ZnMgGe2O6 (#8)
functional: rigid-ion Morse (force field)
bulk modulus B: 134 GPa

Cs3SbAsI9 (#156), point defect V_Cs^{0} (site 2 of 3), 28 atoms/cell
functional: r2SCAN meta-GGA
M_tot per cell: 0.923 μ_B
largest atomic spin magnetic moment: 0.054 μ_B

CrN (#139)
functional: LAK
remark: doubtful
DOS near E_F (about ±0.4 eV): 0.049 states/eV per atom

ZrO2, film with its surfaces parallel to the (100) planes, about 7 Å thick, with selenium in place of the outermost oxygen
functional: DFT (PBEsol)
remark: doubtful
work function φ: 4.14 eV

(100) Ni2CeGe2 surface (#139), 6.1 Å thick
functional: DFT (PBEsol)
magnetic moment per atom: 0.10 μB/atom

MoWS3O (#38)
functional: PET-MAD-S 1.6 (machine-learned potential)
Hill-averaged shear modulus G_H: 78.51 GPa
Young's modulus E in the Hill approximation: 205.4 GPa
highest Gamma-point phonon wavenumber of the calculated cell: 547.9 cm-1
ν (Hill average): 0.308
speed of sound (longitudinal, polycrystalline): 6.506 km/s
shear sound speed (polycrystalline): 3.425 km/s

Au (Fm-3m), (001) surface, 8.2 Å film
functional: DFT (PBE)
work function φ: 5.15 eV
observed: work function = 5.47 eV (fcc, single crystal, (001) face)

zinc-blende CdSe (F-43m), (110) surface, 6.5 Å film
functional: PBE+D4
theoretical min. direct gap: 1.508 eV
observed: bulk CdSe (zincblende, F-43m): band gap = 1.7 eV (300 K)